DFT results

Calculations on Pd2Ni3 in R-3m with EAM (force field) yield a softest optical mode frequency at q = 0 (negative if unstable) of 61.43 cm-1.

Calculations on tetragonal Al2Rh2Ca in P4/nmm with PET-MAD-S 1.6 (machine-learned potential) yield a softest optical mode frequency at q = 0 (negative if unstable) of 61.35 cm-1.

With PBEsol, we obtain for trigonal MnTlSbI6 in P312 a softest optical mode frequency at q = 0 (negative if unstable) of 19.00 cm-1.

With EAM (force field), we obtain for WPt2Ni in I4/mmm a softest optical mode frequency at q = 0 (negative if unstable) of 99.82 cm-1.

With PBEsol, we obtain for Fe5Ni7 in C2/m a softest optical mode frequency at q = 0 (negative if unstable) of 152.1 cm-1.

Calculations on tetragonal ZnLaAs2 in P4/nmm with PBEsol yield a softest optical mode frequency at q = 0 (negative if unstable) of 55.52 cm-1.

With PET-MAD-S 1.6+D3(BJ) (machine-learned potential), we obtain for rhombohedral La2SeF2Cl2 in R-3m a softest optical mode frequency at q = 0 (negative if unstable) of 53.20 cm-1.

With PBEsol, we obtain for Ti2RhSi2 in P4/mbm a softest optical mode frequency at q = 0 (negative if unstable) of 111.8 cm-1.

With EAM (force field), we obtain for orthorhombic Al5Co6Ti in Cmmm a softest optical mode frequency at q = 0 (negative if unstable) of -39.73 cm-1.

With PBEsol, we obtain for tetragonal Bi2MgBa in P4/nmm a softest optical mode frequency at q = 0 (negative if unstable) of -80.83 cm-1.

With PBEsol, we obtain for monoclinic In6P2As3Sb in P2/m a softest optical mode frequency at q = 0 (negative if unstable) of 22.37 cm-1.

Calculations on rhombohedral Hg4CdSe2Te3 in R3m with Stillinger-Weber (force field) yield a softest optical mode frequency at q = 0 (negative if unstable) of 23.90 cm-1.

With r2SCAN, we obtain for monoclinic BiSO3F in P2_1/m a softest optical mode frequency at q = 0 (negative if unstable) of 35.42 cm-1.

With PBEsol, we obtain for cubic CuCo2Nb in Fm-3m a softest optical mode frequency at q = 0 (negative if unstable) of 210.0 cm-1.

Calculations on tetragonal InNbHf in I4mm with PET-OMAD-S (machine-learned potential) yield a softest optical mode frequency at q = 0 (negative if unstable) of 137.8 cm-1.

Calculations on rhombohedral ZnAgAu2 in R-3m with PBEsol yield a softest optical mode frequency at q = 0 (negative if unstable) of 44.26 cm-1.

With rigid-ion Morse (force field), we obtain for Sr2Zn3O5 in Immm a softest optical mode frequency at q = 0 (negative if unstable) of 70.31 cm-1.

With PBEsol, we obtain for monoclinic In2Cs2As2O in C2/m a softest optical mode frequency at q = 0 (negative if unstable) of 46.96 cm-1.

With PET-OMAD-S (machine-learned potential), we obtain for RuPd5GeSi2 in Amm2 a softest optical mode frequency at q = 0 (negative if unstable) of -45.13 cm-1.

Calculations on TaW2Mo4 in Cm with EAM (force field) yield a softest optical mode frequency at q = 0 (negative if unstable) of 108.4 cm-1.

Calculations on rhombohedral NiFe4Mn2 in R-3m with PBEsol yield a softest optical mode frequency at q = 0 (negative if unstable) of 86.11 cm-1.

Calculations on orthorhombic AgW5 in Cmmm with SevenNet-l3i5 (machine-learned potential) yield a softest optical mode frequency at q = 0 (negative if unstable) of 92.14 cm-1.

With N12, we obtain for tetragonal ZnNbSc2 in P4/mmm a softest optical mode frequency at q = 0 (negative if unstable) of 103.4 cm-1.

Calculations on cubic AuLa2Ge in Fm-3m with PBEsol yield a softest optical mode frequency at q = 0 (negative if unstable) of 45.10 cm-1.